Calculated properties

## amorphous InGaZnO4 of low density (5.53 g/cm³), In atom (bonded to 5 O; 3.53 Å from the defect) at interstitial H (charge -1; as H on metal; nearest metals Ga at 1.6 Å, Zn at 1.7 Å, Ga at 3.1 Å, Ga at 3.1 Å and Ga at 3.1 Å)
r2SCAN results
remark: not checked against measurements; a learned potential made the glass; usually not the lowest form at this charge; without the cell's charged background, about 0.2 eV higher per unit of positive charge; with the core hole its sign may differ
In 1s binding energy shift in the initial-state approximation, relative to the In mean in the pristine film: -0.07 eV
ΔE_B(In 1s, initial state) with respect to the same site in the defect-free cell: -0.16 eV

## F-transfer step from adsorbed MoOF to the Mo(321) surface, MoOF* → MoO* + F*
r2SCAN+rVV10//rev-vdW-DF2 results
remark: this method puts whole depositions too far uphill
reaction energy relative to isolated adsorbed species, without coadsorbate interactions: -0.59 eV

## one Sn atom on free-standing monolayer 1T-ZrS2 with one S vacancy in the upper face, at the transition state for passing through
r2SCAN+rVV10 results
height above the mid-plane of the sheet: -1.41 Å
net Bader charge of Sn: 0.27 e
Hirshfeld atomic spin moment, Sn: 0.01 μB
total magnetisation: 0 μB
shortest tin–sulfur distance: 2.37 Å
shortest tin–zirconium distance: 2.77 Å

## gas-phase dissociative ionization e⁻ + SnMe3(OH) → SnMe3 + OH⁺ + 2 e⁻
ωB97M-V//ωB97X-D3(BJ) results
remark: not checked against measurements
0 K thermochemical threshold energy: 17.06 eV

## ReF4⁺ formation from gaseous ReF5⁺ by neutral loss of F
ωB97M-V//ωB97X-D3(BJ) results
remark: not checked against measurements
energy change on dissociation at 0 K: 3.43 eV

## interstitial H near the interface of HfO2/SiO2 on Si(001), upper (001) Si/SiO2 face, interface 1, 0.7 Å into Si, bonded to 2 Si (charge +1) or 1 Si (charge -1)
HSE06 results
remark: one site in one model; this method missed its lab check
Fermi energy relative to the Si VBM at which charge states +1 and -1 are equally stable: 0.92 eV
depth of the (+1/-1) transition level below the Si conduction band edge: 0.21 eV
E_t − E_v (+1/-1), a-SiO2: 4.87 eV
thermodynamic transition level (+1/-1), energy below the conduction band minimum of amorphous SiO2: 2.60 eV
E_t − E_v (+1/-1), a-HfO2: 4.12 eV
thermodynamic transition level (+1/-1), energy below the conduction band minimum of amorphous HfO2: 1.44 eV

## CH4 adsorbed on the silicon-terminated (021) face of the C49 polymorph of TiSi2 (a axis shortest, b axis longest)
rev-vdW-DF2 results
d_C–H of the adsorbed species: 1.10 Å

## AlMe2Cl adsorbed on a free monolayer of MoS2, with one top S in 16 missing, coverage 0.72 per nm², intact
HSE06-D3//r2SCAN+rVV10 results
remark: not checked against measurements; counts from the monomer, though the vapour can be largely dimers
E_ad (negative values indicate attraction to the surface): -0.97 eV

## reaction intermediate of WCl5 + AlI3 → WCl4I + AlClI2 (ligand exchange, gas phase), doublet, with both the old and the new bonds
PW6B95-D3(BJ)//ωB97X-D3(BJ) results
remark: not checked against measurements; strong spin-orbit coupling is left out
enthalpy at 298 K with respect to the infinitely separated reactants: -111.3 kJ/mol

## gas-phase reaction Mg(tBu)2 → Mg(tBu) + tBu
a collision-limit estimate on CCSD(T)//PBE0-D3(BJ) results
remark: not checked against measurements
upper limit of log10 k∞ (k∞ in s⁻¹) at 200 °C: -2.2
upper limit of log10 k∞ (k∞ in s⁻¹) at 300 °C: 1.7
upper limit of log10 k∞ (k∞ in s⁻¹) at 400 °C: 4.4

## reaction of [Mg(H2O)6]²⁺ with H3SiO4⁻ in water to give [Mg(H3SiO4)(H2O)5]⁺ and H2O, ligand, in any protonation state: silicate
PBE0-D3(BJ)/SMD//B3LYP-D4 with 12 explicit outer waters results
remark: the same calculation in ωB97M-V/SMD missed its lab check; the method's mean absolute error on like measurements is 2.2 log units
log10 of the association constant at 25 °C: 1.8

## oxygen-deficient, yttrium-doped ZrO2 in the polar Pca21 structure (compensating vacancies on 3.12% of O sites, dopants on 12.5% of cation sites and filling adjacent cation layers one by one along the c axis), 0 GPa, relaxed Zr28Y4O62 supercell, single domain, 1-axis on the long axis, 3-axis on the polarization vector as defined from cubic fluorite
PBEsol results
remark: not checked against measurements; the polar phase is strongly distorted
C44: 59 GPa
C55: 56 GPa
C66: 75 GPa

## In-Ga-Zn oxide (amorphous, 2:1:3 metal atomic ratio), Ga atom (bonded to 4 O; to 5 O without the defect; 3.24 Å from the defect) at an O vacancy (charge +2; the missing O was bonded to 1 In, 1 Ga and 2 Zn; nearest metals Zn at 1.8 Å, In at 2.1 Å, Zn at 2.5 Å, Ga at 2.7 Å and Zn at 3.1 Å)
LAK on r2SCAN geometries results
remark: such values missed their lab check; a learned potential made the glass; includes a lasting rearrangement of the glass
⁷¹Ga quadrupole coupling constant (C_Q): 19.8 MHz

## intermetallic ZrIr in No. 63, grain-boundary-free, perfectly rough surfaces (p = 0), orientationally averaged
PBEsol + a Boltzmann size-effect model results
remark: not checked against measurements; its bulk resistivity comes from a calculation that missed its lab check
resistivity at 295 K for a film thickness of 5 nm: 45.8 uOhm cm
resistivity at 295 K for a film thickness of 10 nm: 33.8 uOhm cm
resistivity at 295 K for a film thickness of 20 nm: 27.3 uOhm cm
resistivity at 295 K for a film thickness of 50 nm: 23.2 uOhm cm

## Ti2N (titanium nitride) in No. 136, vacancy-mediated W diffusion, substitutional on the Ti site, paired with V_Ti
RPBE on r2SCAN geometries results
remark: not checked against measurements
binding energy of the solute–vacancy pair (positive values mean binding): 0.27 eV

## clean Cu2O(111) surface, ordered monolayer of the carboxylic acid C13H23F3O2 (R-COOH → RCOO* + H*, R = 12,12,12-trifluorododecyl, H* on a surface anion), coverage 2.15 molecules nm⁻², 2 per surface cell
BEEF-vdW on rev-vdW-DF2 geometries results
remark: this kind of calculation missed its lab check; such changes were mostly too negative; a non-stoichiometric surface may be more stable; protons moved, so the layer isn't quite the equation's product; includes a rearrangement of the surface
surface-dipole contribution to the work function change on coating (vacuum-level step, no band bending): -0.49 eV

## In-Ga-Zn oxide (amorphous, 1:1:2 metal atomic ratio), O atom (neighbours Ga at 1.83 Å (which has 3 O), Ga at 1.86 Å (4 O), Zn at 2.05 Å (4 O); 2.79 Å from the defect) at an O vacancy (charge +1; the missing O was bonded to 1 Ga and 3 Zn; nearest metals Ga at 1.8 Å, Zn at 2.1 Å, Zn at 2.2 Å, Zn at 2.2 Å and In at 2.9 Å)
r2SCAN results
remark: a learned potential made the glass; it may ionize in a larger cell; this form is never the stable one in HSE06
s-projected atomic spin population (PAW sphere): 0.006 electrons
on-site p spin magnetisation within the PAW radius: 0.053 electrons

## the gas-phase dissociative electron attachment e⁻ + TiCp2Cl2 → TiCp2Cl⁻ + Cl
B2GP-PLYP-D3(BJ)//ωB97X-D3(BJ) results
remark: not checked against measurements
0 K thermochemical threshold energy: 2.93 eV

## gas-phase dissociative electron attachment e⁻ + Ir(acac) → Ir + acac⁻, acac: acetylacetonato
r2SCAN-D4//ωB97X-D3(BJ) results
remark: not checked against measurements; includes a large, rough spin-orbit shift
0 K thermochemical threshold energy: 0.73 eV

## SiOₓ glass (x = 1.75, simulated as Si40O70), one H2O molecule, saddle-point configuration at one amorphous cell's Si7O6 ring bottleneck, nearest atom 1.98 Å from the center in the gas-free matrix, minimum penetrant–matrix distance H–O 1.80 Å
r2SCAN+rVV10 results
remark: the glass is a bond-switching model
7th highest harmonic normal-mode frequency of the gas species with the glass network fixed: 310 cm-1
8th highest harmonic normal-mode frequency of the gas species with the glass network fixed: 250 cm-1

## bare, unpassivated (-111) surface of the monoclinic polymorph of HfO2, Cl atom (bonded to 3 Hf of the surface) of the adsorbed product of the step HfCl3* → HfCl2* + Cl* (earlier: HfCl4 dissociates at its bond to Cl), adsorbate coverage of 0.76 per nm²
PBEsol ΔSCF on r2SCAN+rVV10 geometries results
remark: its lab check passed, but had no case like this; the product may have lower forms
Cl 2p3/2 BE (vs. E_vac of the adsorbate-free surface, one-point calibration to experiment): 203.85 eV

## CH3CH(CH3)CH3* → CH3C(CH3)CH3* + H* on the Mo/N-terminated β-Mo2N(001) surface
harmonic transition-state theory on RPBE//rev-vdW-DF2 results
remark: the reactant is unbound in this method, so this means little
log10 of the forward rate constant in s⁻¹ at 200 °C: 0.5
log10 of the forward rate constant in s⁻¹ at 300 °C: 2.6
log10 of the forward rate constant in s⁻¹ at 400 °C: 4.0

## α-cristobalite SiO2(101) with 4.9 single silanols per nm², C atom (in a molecule with no bond to the surface; bonded to N and 2 C; C-N 1.37 Å, C-C 1.40 to 1.41 Å) of intact adsorbed benzotriazole, coverage 0.61 per nm²
r2SCAN ΔSCF on r2SCAN+rVV10 geometries results
remark: not checked against measurements
core-level C 1s binding-energy shift (relative to C bonded to N and 2 C in gaseous benzotriazole, 1.38, 1.40 and 1.41 Å from its heavy neighbours): 0.18 eV
initial-state part of the C 1s shift (relative to C bonded to N and 2 C in gaseous benzotriazole, 1.38, 1.40 and 1.41 Å from its heavy neighbours): 0.81 eV
final-state (screening) part of the C 1s shift (relative to C bonded to N and 2 C in gaseous benzotriazole, 1.38, 1.40 and 1.41 Å from its heavy neighbours): -0.63 eV

## MgO(100)-supported Ir_2 cluster (bare support), unreacted on the surface
PBEsol results
remark: the same calculation in r2SCAN+rVV10 missed its lab check
energy of the heaped or upright form less the flat-lying form: 0.05 eV

## gas-phase dissociative ionization e⁻ + Hnacnac → CH3NC(CH3)CHCCH3⁺ (rearranged) + NHMe + 2 e⁻, parent molecule: N,N'-dimethyl-2,4-pentanediimine (enamine)
PBE0-D3(BJ)//ωB97X-D3(BJ) results
0 K thermochemical threshold energy: 9.50 eV

## wurtzite GaN in No. 186, Sc-vacancy pair (Sc_Ga–V_N), net spin moment: 0 μB for charge +3, 1 μB for charge +2, metastable defect configuration for charge +2
r2SCAN + one-dimensional multiphonon theory with HSE06 coupling results
remark: the pair isn't bound at some charges; one vibration describes it poorly; one charge would lose its carrier to a band; other routes probably dominate; such values missed their lab check badly, and real capture can be far faster
direct multiphonon electron capture cross-section at 300 K, charge state +3: 1.1e-22 cm²

## non-crystalline Ga2O3, Ga atom (bonded to 4 O at 1.86 to 1.90 Å), defect-free quenched configuration #1
HSE06 on r2SCAN geometries results
remark: such values missed their lab check; a learned potential made the glass
⁷¹Ga quadrupole coupling constant (C_Q): 14.8 MHz

## amorphous In-Ga-Zn oxide (In:Ga:Zn = 1:3:6), H atom (neighbours In at 1.76 Å (which has 4 O), Zn at 1.91 Å (4 O); nearest O at 2.34 and 2.77 Å) at an O vacancy holding one H (charge 0; as H on metal; the missing O was bonded to 1 In and 2 Zn; nearest metals Zn at 1.8 Å, In at 2.2 Å, Zn at 2.5 Å, Zn at 2.8 Å and Zn at 3.0 Å)
HSE06 on r2SCAN geometries results
remark: not checked against measurements; a learned potential made the glass; it may ionize in a larger cell; this form is never the stable one in HSE06
¹H isotropic hyperfine parameter a: 6.7 MHz
principal ¹H hyperfine coupling constant of least magnitude: 5.2 MHz
A_mid(¹H) (hyperfine principal value of intermediate magnitude): 5.7 MHz
A_max(¹H) (hyperfine principal value of largest magnitude): 9.3 MHz

## fcc Ir in Fm-3m, interstitial B, in the lowest form on its migration path
RPBE results
remark: the same calculation in PBEsol missed its lab check
defect relaxation volume: 9.0 Å³

## Σ75 (7-51)[11-2] symmetric tilt grain boundary in bcc W
RPBE results
remark: the same calculation in r2SCAN missed its lab check
GB energy: 2.451 J m-2

## wet-etch step in which aqueous OH⁻ breaks the Ge-Si bond of the SiGe cluster model Ge(GeH3)2(OH)-SiH3, with 3 extra explicit water molecules and 1 M etchant, via an associative route
ωB97M-V/C-PCM//B3LYP-D4 results
remark: this method missed its lab check; the change with temperature is unreliable; ωB97M-V's barriers for Ge and SiGe are far above those from measured etch rates
base-10 logarithm of the per-bond Eyring rate in s⁻¹ at 80 °C and an etchant concentration of 1 mol L⁻¹: -1.2

## vacuum-separated Hf0.5Zr0.5O2 (001) slab containing 6 cation planes and constructed from the non-centrosymmetric orthorhombic structure (space group Pca2_1), polarization along the c axis, alternating Hf/Zr layers, per 26 Å² surface cell: 3 adsorbed H2O per side, 1 H⁺ moved from the positive to the negative side
LDA on r2SCAN+rVV10 geometries results
remark: not checked against measurements; rough, as the bare film leaves this phase
energy change per cell on H2O uptake, relative to the bare film (negative if favourable): -10.007 eV